| formula | system | functional | remark | adsorption energy E_ads (negative = exothermic) [eV] |
|---|---|---|---|---|
| SiHMe3 adsorbed on Si(100)-(2×1), with one F on each dimer atom | coverage 0.85 per nm², intact | HSE06-D3//r2SCAN+rVV10 | not checked against measurements; at best metastable, as a reacted form is lower in r2SCAN+rVV10 | -0.46 |
| PF₅ on hydroxylated α-cristobalite SiO₂(101) with 4.9 Q3 silanols per nm² | coverage 0.61 per nm², intact | ωB97M-V//r2SCAN+rVV10 | the same calculation in r2SCAN+rVV10 missed its lab check; at best metastable, as a reacted form is lower in r2SCAN+rVV10 | -0.55 |
| EtNH2 adsorbed on amorphous Al2O3 with 7.2 OH per nm² | coverage 0.90 per nm², intact | rev-vdW-DF2//r2SCAN+rVV10 | not checked against measurements; one small patch, and a learned potential made the glass; the surface is metastable, as it has a lower form | -1.37 |